At the ωB97X-D3(BJ) level, gaseous Pt(acac)⁺ (singlet, cation of: (acetylacetonato)platinum) shows a zero-point energy EZP of 3.103 eV.

At the ωB97X-D3(BJ) level, gaseous W(OMe)2⁺ (quartet, cation of: dimethoxotungsten) shows a zero-point energy EZP of 2.309 eV.

According to ωB97X-D3(BJ), gaseous OMCTS (name: octamethylcyclotetrasiloxane) has a zero-point energy EZP of 8.728 eV.

At the ωB97X-D3(BJ) level, gaseous YS⁺ (singlet, cation of: yttrium monosulfide) shows a zero-point energy EZP of 0.036 eV and a harmonic vibrational wavenumber of 583 cm-1.

According to ωB97X-D3(BJ), gaseous Rh(thd) (name: (2,2,6,6-tetramethyl-3,5-heptanedionato)rhodium) (remark: a ground state's spin is unsure) has a zero-point energy EZP of 7.738 eV.

According to ωB97X-D3(BJ), gaseous WCl2⁺ (quartet, cation of: tungsten dichloride) has a zero-point energy EZP of 0.064 eV.

At the ωB97X-D3(BJ) level, gaseous c-C4HF7⁺ (doublet, rearranged, cation of: heptafluorocyclobutane) shows a zero-point energy EZP of 1.502 eV.

According to ωB97X-D3(BJ), gaseous Sn(tBu)(NMe2)3⁻ (doublet, anion of: (tert-butyl)tris(dimethylamido)tin) has a zero-point energy EZP of 9.912 eV.

At the ωB97X-D3(BJ) level, gaseous GaMe3(OH2)⁻ (doublet, in loosely held pieces, anion of: aquatrimethylgallium) (remark: the ion is at best metastable) shows a zero-point energy EZP of 3.488 eV.

According to ωB97X-D3(BJ), gaseous WOF⁺ (triplet, cation of: fluorooxotungsten) has a zero-point energy EZP of 0.133 eV.

According to ωB97X-D3(BJ), gaseous Al(hfac) (name: (hexafluoroacetylacetonato)aluminium) has a zero-point energy EZP of 1.849 eV.

According to ωB97X-D3(BJ), gaseous CH2=C=CH2 (name: allene) has a zero-point energy EZP of 1.515 eV, a lowest harmonic vibrational frequency of 378 cm-1 and an ω_max (harmonic) of 3246 cm-1.